Q: What does HSE06 give for the (010) surface of AgCoF4 in Cmmm (14.5 Å film) (remark: not the ground state)?
A: The VBM depth below vacuum is 8.6 eV.

Task: estimate the PBEsol result for Ca2CdO3 in Immm.
Answer: compression modulus 123 GPa

Task: estimate the r2SCAN result for Zn replacing Cu (Zn_{Cu}) in CuInSiTe₄ in I4̄, #82 (on 1 of 5 sublattice sites).
Answer: unit cell dimension a 6.307 Å, lattice parameter c 11.34 Å, mean dopant–neighbour distance over the 4 closest atoms 2.663 Å and per-atom volume change ΔV/V_0 1.811 %

Task: estimate the PBEsol result for the (100) surface of Zr2Ta2WC5 in C2/m (9.2 Å film).
Answer: work function 4.3 eV

Q: What does LDA give for Ca₂PN₃ in Cmce, #64 (remark: doubtful: it includes the strain energy of another functional's geometry)?
A: The heat of formation is -1.5 eV atom⁻¹.

Q: What does PBEsol give for ordered Sn₀.₅Ge₀.₅C in Amm2, #38 (remark: doubtful: it relaxed to a cell whose proportions differ from the given one's by over 8%)?
A: The average volume per atom is 19 A^3/atom.

Q: What does optB88-vdW give for Bi replacing Ti (Bi_{Ti}) (site 6 of 7) in HfTi₇C₄N₄ in R3m, #160 (doped with 14.3% bismuth) (remark: doubtful)?
A: The DOS near E_F (about ±0.4 eV) is 0.206 states/eV per atom.

Task: estimate the PBEsol result for Ge₉C in Cm, #8.
Answer: DOS near E_F (about ±0.2 eV) 0.067 states/eV per atom, G_Hill 54.21 GPa, VRH-averaged elastic modulus E 132.1 GPa, Hill-averaged Poisson ratio 0.218, empirically estimated Vickers hardness 8.185 GPa and longitudinal wave speed c_L in a polycrystal 5.247 km/s

Q: What does LDA give for Ni₆Ge₂Si in P6̄2m, #189?
A: The DOS near E_F (about ±0.4 eV) is 0.441 states/eV per atom.

Task: estimate the SevenNet-l3i5 (machine-learned potential) result for Ba3Nb2TiO9 in P-3m1.
Answer: average volume per atom 14 A^3/atom

Q: What does HISS give for TaNbMo2C4 in Cm?
A: The DOS near E_F (about ±0.4 eV) is 0.431 states/eV per atom.

Q: What does HSE06 give for V5InC2 in Immm?
A: The average volume per atom is 12 A^3/atom.